Computed values

Ga₅Al₂N₅As₂ (space group Cm, no. 8) / r²SCAN / N(E) within ~0.4 eV of EF: 0.046 states/eV per atom
Zr₃PdNiCuAl₃ (space group P-6, no. 174) / HSE06 / N(E) within ~0.4 eV of EF: 0.462 states/eV per atom
Hf3NbMo2N6 (space group R3), W substituting for Hf (site 3 of 3), 1 in 12 / AM05 / N(E) within ~0.4 eV of EF: 0.275 states/eV per atom
Zr₂MoCu (space group Fm-3m, no. 225) / HSEsol / N(E) within ~0.4 eV of EF: 0.576 states/eV per atom
UAsS (space group P4/nmm, no. 129), neutral hydrogen at an interstitial site (Hᵢ), 24-atom cell / HSE06 / N(E) within ~0.4 eV of EF: 0.324 states/eV per atom / spin polarisation in the vicinity of the Fermi level: 49.86 % / net spin magnetization integrated over the cell: 20 Bohr magnetons / largest local spin magnetic moment μ_spin: 2.096 Bohr magnetons
Y₃RhZn₂ (space group P4/mmm, no. 123), neutral yttrium vacancy (V_Y) (14-fold site), 24-atom cell / MS1 / N(E) within ~0.4 eV of EF: 0.663 states/eV per atom
CsCl-type PdIn / r²SCAN / N(E) within ~0.4 eV of EF: 0.341 states/eV per atom
TiMoSiC₃ (space group P3m1, no. 156), neutral antisite carbon on the silicon sublattice (C_Si) (site 1 of 2), 48-atom cell / HSE06 / N(E) within ~0.4 eV of EF: 0.151 states/eV per atom
Pd₁₃B₂ (space group P-1, no. 2), cadmium-for-palladium substitution (Cd_Pd) (site 6 of 7), 1 in 26 / HSE06 / N(E) within ~0.4 eV of EF: 0.378 states/eV per atom
SrCu2Si2 (space group I4/mmm), Li substituting for Cu, 1 in 10 / r²SCAN / N(E) within ~0.4 eV of EF: 0.321 states/eV per atom
Ca₂PdAu (space group P4/mmm, no. 123), sodium-for-calcium substitution (Na_Ca), 1 in 16 / r2SCAN+D3(BJ)-ATM / N(E) within ~0.4 eV of EF: 0.399 states/eV per atom
AlIn₃N₃As (space group Pm, no. 6) / r2SCAN+rVV10 / N(E) within ~0.4 eV of EF: 0.076 states/eV per atom
Ir₃B₂ (space group Fdd2, no. 43), neutral iridium vacancy (V_Ir) (site 2 of 2), 30-atom cell / rev-vdW-DF2 / N(E) within ~0.4 eV of EF: 0.574 states/eV per atom
Sr₂MgAg₃Bi₄ (space group C222, no. 21), sodium-for-strontium substitution (Na_Sr), 1 in 6 / GGA-PBEsol / N(E) within ~0.4 eV of EF: 0.177 states/eV per atom
Ca5Pt2 (space group C2/c) / r²SCAN / N(E) within ~0.4 eV of EF: 0.519 states/eV per atom
HfPt₆Ag (space group P4/mmm, no. 123), neutral hafnium vacancy (V_Hf), 32-atom cell / GGA-PBEsol / N(E) within ~0.4 eV of EF: 0.854 states/eV per atom